the reaction Ru(Me-amd)2(CO)2* → Ru(CH3NC(CH3)NCH2)(Me-amd)(CO)2* + H* on Ru(10-15) precovered with 10.6 B per nm², 1.69 nm² cell, Me-amd: N,N'-dimethylacetamidinate by RPBE//rev-vdW-DF2 (remark: the surface itself rearranges; a bond is so stretched that an adsorbate may be little more than its pieces; the barrier may be far too high, as the path may not begin at the reactant's lowest pose; the search may have missed a lower arrangement of the layer) → reaction barrier measured from the adsorbed reactant 0.71 eV
the reaction Ta(CH3)2(NH2)Cl2* → Ta(CH3)(NH2)Cl2* + CH3* on N-terminated ε-TaN(10-11) by RPBE//rev-vdW-DF2 (remark: a bond is so stretched that an adsorbate may be little more than its pieces) → reaction barrier measured from the adsorbed reactant 0.20 eV
the reaction SiHCl3* → SiHCl2* + Cl* on Ru/Si-terminated CsCl-type RuSi(110) precovered with 7.2 Cl per nm², 0.97 nm² cell by rev-vdW-DF2 (remark: this method missed its lab check on clean surfaces' barriers; the surface itself rearranges; the layer rearranges into a higher form than its reference, and a lower one may exist; DFT didn't follow the whole path) → reaction barrier measured from the adsorbed reactant 1.60 eV, E_TS − E(gas-phase reactant) 1.22 eV
decomposition of MoF* to Mo* and F* on the (110) surface of Mo3Si, Si-terminated and precovered with 5.9 F per nm², 1.35 nm² cell by optB88-vdW//rev-vdW-DF2 (remark: the same calculation in rev-vdW-DF2 missed its lab check on clean surfaces' barriers; the layer rearranges into a higher form than its reference, and a lower one may exist; the barrier may be too high, as the path starts above the reactants' lowest state) → reaction barrier measured from the adsorbed reactant 1.05 eV